First-principles data

Q: What does HSE06 hybrid DFT give for the C_{O}–Sn_{Si} complex in α-quartz SiO2 (q = +1, S = 1/2, approximately C1 symmetry) (remark: this charge is never the stable one)?
A: The net spin on all the C atoms is 0.72 electrons, the net spin on all the O atoms is 0.21 electrons, the net spin on all the Si atoms is 0.05 electrons and the net spin on all the Sn atoms is 0.02 electrons.

Task: estimate the PBEsol on HSE06 geometries result for the Mn_{Si} defect in 4H-SiC (4H polytype, Si(h) site, q = 0, S = 3/2, ~C_3v) (remark: may be spin-contaminated).
Answer: net spin on all the C atoms 0.00 electrons, net spin on all the Mn atoms 2.75 electrons and net spin on all the Si atoms 0.26 electrons

Task: estimate the PBEsol on HSE06 geometries result for Sn on Si's site next to interstitial C in diamond cubic Si in Fd-3m (charge +1, spin 1/2, about Cs symmetry) (remark: sensitive to the k-mesh).
Answer: net spin on all the C atoms 0.18 electrons, net spin on all the Si atoms 0.81 electrons and net spin on all the Sn atoms 0.00 electrons

Q: What does DD-PBE0 on HSE06 geometries give for the C_{La} defect in A-La2O3 (+3 charge state, S = 1, near-C1 symmetry) (remark: a lower, rearranged state exists; not fully relaxed)?
A: The net spin on all the C atoms is 0.00 electrons, the net spin on all the La atoms is 0.00 electrons and the net spin on all the O atoms is 2.00 electrons.

Task: estimate the r2SCAN on HSE06 geometries result for the C_{O}–F_{O} complex in beta-Ga2O3 in C2/m (defect charge 0, S = 1/2, O positions (3 × Ga, d_avg = 1.91 Å) and (3 × Ga, d_avg = 1.87 Å), ~C1 point symmetry) (remark: this charge is never the stable one).
Answer: net spin on all the C atoms 0.82 electrons, net spin on all the F atoms 0.00 electrons, net spin on all the Ga atoms 0.02 electrons and net spin on all the O atoms 0.15 electrons

Q: What does DD-PBE0 on HSE06 geometries give for the V_{C}–H_{i} complex in C in Fd-3m (0 charge state, S = 3/2, near-C3v symmetry) (remark: a state with opposed spins is lower; not HSE06's ground state)?
A: The net spin on all the C atoms is 2.81 electrons and the net spin on all the H atoms is 0.19 electrons.

Q: What does r2SCAN on HSE06 geometries give for the C_{N}–P_{Si} complex in β-Si3N4 (net charge -1, electron spin 1/2, host N site with 3 bonds to Si averaging 1.74 Å, symmetry close to Cs) (remark: this charge is never the stable one)?
A: The net spin on all the C atoms is 0.02 electrons, the net spin on all the N atoms is 0.42 electrons, the net spin on all the P atoms is 0.40 electrons and the net spin on all the Si atoms is 0.16 electrons.

Q: What does DD-PBE0 on HSE06 geometries give for the C_{O} defect in periclase (MgO) (defect charge 0, electronic spin 1, close to trigonal D3d symmetry)?
A: The net spin on all the C atoms is 1.46 electrons, the net spin on all the Mg atoms is 0.27 electrons and the net spin on all the O atoms is 0.27 electrons.

Task: estimate the PBEsol on HSE06 geometries result for the C_{N} defect in sinoite (Si2N2O) (q = 0, S = 1/2, approximately C1 symmetry).
Answer: net spin on all the C atoms 0.73 electrons, net spin on all the N atoms 0.12 electrons, net spin on all the O atoms 0.08 electrons and net spin on all the Si atoms 0.06 electrons

Task: estimate the HSE06 hybrid DFT result for the C_{O}–V_{O} complex in baddeleyite-type HfO2 (defect charge -1, S = 1/2, O positions (4 × Hf, d_avg = 2.20 Å) and (3 × Hf, d_avg = 2.08 Å), ~C1 point symmetry).
Answer: net spin on all the C atoms 0.06 electrons, net spin on all the Hf atoms 0.67 electrons and net spin on all the O atoms 0.28 electrons

Task: estimate the r2SCAN on HSE06 geometries result for the C_{O}–V_{O} complex in m-ZrO2 (defect charge -1, S = 1/2, O positions (4 × Zr, d_avg = 2.21 Å) and (3 × Zr, d_avg = 2.09 Å), ~C1 point symmetry).
Answer: net spin on all the C atoms 0.05 electrons, net spin on all the O atoms 0.25 electrons and net spin on all the Zr atoms 0.70 electrons